DFT results

## LaCa (P4/mmm)
PET-OMAD-S (machine-learned potential) results
remark: doubtful: the cell and its end members may not have kept one structure
energy of mixing from Ca and La in the Fm-3m structure: 94.33 meV/atom